With MACE-MPA-0 (machine-learned potential), we obtain for Ba2Lu2O5 in P4/mmm an elastic constant C11 of 139.2 GPa, an elastic constant C12 of 149.8 GPa, an elastic constant C13 of 57.92 GPa, an elastic constant C33 of 127.8 GPa and an elastic constant C44 of 40.55 GPa.